ZnCo3Fe8O16 (space group #8) | r2SCAN+U | mass per unit volume 5.27 g/cm3 | E_hull (compound itself excluded from the hull) 4 meV/atom
Ag32HfZr7Se32 (space group #121) | HSEsol | mass per unit volume 6.20 g/cm3 | E_hull (compound itself excluded from the hull) 23 meV/atom